Simulation summary

P-3m1 HfS2(0001) on I41/amd ThSiO4(100); r2SCAN+rVV10; work of separation 0.412 J/m²; shortest distance across 2.91 Å; interface dipole -0.287 eV
PtTe–PbI2 monolayer interface; r2SCAN+rVV10 with HSE06 band edges (remark: this method failed a lab check: a barrier's change between two contacts, against spectra); hole barrier 2.02 eV
Cu5Ag4 in #139; r2SCAN meta-GGA; magnetic moment 0.0 μB/atom
bilayer with PtSSe on top of PtS2; r2SCAN+rVV10 with HSE06 band edges; electron barrier from the lower sheet into the upper 0.290 eV
BaSiO3(001) deposited on TiO2(110) (P42/mnm), fit 2; r2SCAN+rVV10 with HSE06 band edges; valence offset (film less substrate) -0.799 eV; conduction offset (film less substrate) 2.29 eV
CsO(011) on top of CuGaSe2(110); r2SCAN+rVV10; work of separation 0.296 J/m²; shortest distance across 3.53 Å; interface dipole -2.39 eV
AlGaAs2(001) [zincblende (100)] on top of PdS2(001); r2SCAN+rVV10; work of separation 0.469 J/m²; shortest distance across 2.64 Å; interface dipole 0.187 eV
P-3m1 Nd2O3(0001) on Fd-3m Si(111); r2SCAN+rVV10; shortest distance across 1.70 Å
interface of β-(In0.125Ga0.875)2O3 with β-Al0.25In0.25Ga1.5O3, pseudomorphic on β-Al0.25In0.25Ga1.5O3(010); a dielectric-dependent hybrid+SOC (remark: this method failed a lab check: barrier for holes); hole barrier from the first layer into the second -0.0481 eV
AlGa3N4(010) [wurtzite (11-20)] deposited on ZnGa2S4(100); r2SCAN+rVV10 with HSE06 band edges; valence offset (film less substrate) 1.79 eV; conduction offset (film less substrate) 1.95 eV
HfB2(10-11) contact to Bi2Se3O10(110); r2SCAN+rVV10 with HSE06 band edges (remark: this method failed a lab check: a barrier's change between two metals on one substrate); electron barrier 1.42 eV; hole barrier 3.27 eV
P-3m1 BaMg2As2(0001) on F-43m CdTe(111)B; r2SCAN+rVV10 with HSE06 band edges; valence offset (film less substrate) 0.00753 eV; conduction offset (film less substrate) 0.290 eV